Compound  System  Theory  Remark  Thermochemical reaction threshold ΔE(0 K) [eV]
gas-phase ion-pair formation e⁻ + GeHEt2 → GeHEt⁻ + C2H5⁺ + e⁻  -  B2GP-PLYP-D3(BJ)//ωB97X-D3(BJ)  not checked against measurements  9.28
gas-phase ion-pair formation e⁻ + GaCl2(dmae) → GaCl2⁻ + dmae⁺ (rearranged) + e⁻  dmae: 2-dimethylaminoethoxo  PBE0-D3(BJ)//ωB97X-D3(BJ)  not checked against measurements  6.57